First-principles data

compound, theory, remark, valence offset (film less substrate) [eV], conduction offset (film less substrate) [eV]
cubic LiBr(100)/cubic InP(100) stack, r2SCAN+rVV10 with HSE06 band edges, -, -2.01, 2.74
P4/nmm LaOF(100) on F-43m VFeSb(110), r2SCAN+rVV10 with HSE06 band edges, -, -3.33, 1.62
cubic AgCl(111)/α-SrUO₄(011̄2) stack, r2SCAN+rVV10 with HSE06 band edges, -, 1.28, 0.278
"orthorhombic P(010)/cubic Si(110) stack, fit 2", r2SCAN+rVV10 with HSE06 band edges, -, 1.26, 0.539
cubic Xe(111)/monoclinic BiVO₄(010) stack, r2SCAN+rVV10 with HSE06 band edges, -, -0.304, 3.53
"I-42d CdSnP2(110) on P4mm BaTiO3(100), fit 4", r2SCAN+rVV10 with HSE06 band edges, -, 2.24, 0.153
ferroelectric orthorhombic ZrO₂(100)/cubic BaSe(100) stack, r2SCAN+rVV10 with HSE06 band edges, -, -2.41, 0.425
Cmcm NaAlF4(010) on F-43m InP(110), r2SCAN+rVV10 with HSE06 band edges, -, -4.26, 3.65
Fm-3m NaF(100) on P21/c TaON(11-1), r2SCAN+rVV10 with HSE06 band edges, -, -2.77, 2.99
cubic Xe(111)/tetragonal Ba₄Sb₂O(001) stack, r2SCAN+rVV10 with HSE06 band edges, -, -4.75, 1.26
rock-salt LiF(100)/orthorhombic PdP₂O₆(210) stack, r2SCAN+rVV10 with HSE06 band edges, -, -0.409, 7.49
orthorhombic MgSiN₂(100)/hexagonal ZnO(101̄0) stack, r2SCAN+rVV10 with HSE06 band edges, -, 0.547, 3.61
"cubic MgTe₂(100)/tetragonal BaS₃(100) stack, fit 2", r2SCAN+rVV10 with HSE06 band edges, -, 0.878, 0.168
trigonal Te(101̄0)/cubic ScF₃(100) stack, r2SCAN+rVV10 with HSE06 band edges, -, 6.35, -2.03
tetragonal CaHI(001)/cubic NaBr(100) stack, r2SCAN+rVV10 with HSE06 band edges, -, 0.0734, -1.35
rhombohedral B(011̄2)/HfO₂(001) [Pbca] stack, r2SCAN+rVV10 with HSE06 band edges, -, 3.69, -0.269
cubic HfO₂(111)/rhombohedral Bi₂Te₂Se(0001) stack, r2SCAN+rVV10 with HSE06 band edges, -, -1.99, 3.14
half-Heusler VFeSb(110)/ferroelectric orthorhombic HfO₂(110) stack, r2SCAN+rVV10 with HSE06 band edges, -, 3.54, -1.06
monoclinic VS₄(111̄)/rhombohedral RbTbS₂(101̄4) stack, r2SCAN+rVV10 with HSE06 band edges, 4f levels left out, 0.110, -1.46
cubic CaO(100)/cubic GeTe(100) stack, r2SCAN+rVV10 with HSE06 band edges, -, -1.45, 3.58
cubic BaSnO₃(100)/trigonal La₂O₃(0001) stack, r2SCAN+rVV10 with HSE06 band edges, -, -0.845, -3.53
trigonal La₂O₂Se(011̄1)/cubic BaO(100) stack, r2SCAN+rVV10 with HSE06 band edges, -, 0.118, 0.152
orthorhombic In₄Se₃(010)/cubic BaSnO₃(100) stack, r2SCAN+rVV10 with HSE06 band edges, -, 3.20, 1.24
"InSe(0001) [P6₃/mmc]/cubic PbS(100) stack, fit 2", r2SCAN+rVV10 with HSE06 band edges, -, -1.18, -0.506
cubic BAs(110)/cubic GeTe(110) stack, r2SCAN+rVV10 with HSE06 band edges, -, -0.480, 0.993
rhombohedral Ga₂O₃(011̄2)/orthorhombic Ba₂ZnBi₂(010) stack, r2SCAN+rVV10 with HSE06 band edges, -, -4.05, 0.551
"hexagonal CdS(112̄0)/SiO₂(100) [P4₁2₁2] stack, fit 2", r2SCAN+rVV10 with HSE06 band edges, -, 2.22, -3.14
"tetragonal AlInAs₂(001) [zincblende (100)]/cubic GaAs(100) stack, fit 2", r2SCAN+rVV10 with HSE06 band edges, -, -0.194, -0.101
tetragonal MgH₂(100)/tetragonal SnO₂(110) stack, r2SCAN+rVV10 with HSE06 band edges, -, 1.06, 3.08
I-42m Cu2CdSiTe4(110) on P63/mmc WSe2(0001), r2SCAN+rVV10 with HSE06 band edges, -, 0.372, 0.0963
cubic K₂SiF₆(111)/trigonal La₂O₂S(0001) stack, r2SCAN+rVV10 with HSE06 band edges, -, -4.48, 1.64
"rhombohedral RbTbS₂(101̄4)/tetragonal SnO₂(101) stack, fit 2", r2SCAN+rVV10 with HSE06 band edges, 4f levels left out, 2.04, 2.31